Computed values

orthorhombic TaIr [Pmma, No. 51], Cu-on-Ta substitution (site 2 of 2), 1 out of 12
functional: r²SCAN
density of states within about 0.4 eV of the Fermi energy: 0.665 states/eV per atom

A15 V3Ir, Ge-on-Ir substitution, 1 out of 8
functional: BLYP
density of states within about 0.4 eV of the Fermi energy: 0.878 states/eV per atom